Calculated properties

| Formula | Space group | System | experiment | Functional | Result |
|---|---|---|---|---|---|
| NiSi | Pmmn | (001) surface plane, 9.4-Å-thick slab | NiSi (Pnma): work function 4.82 eV | PBEsol | vacuum work function 4.6 eV |
| ordered Ba<sub>0.5</sub>Sr<sub>0.5</sub> | Cmmm | (010) surface plane, 6.7-Å-thick slab | - | PBEsol | specific surface energy 0.4 J m-2 |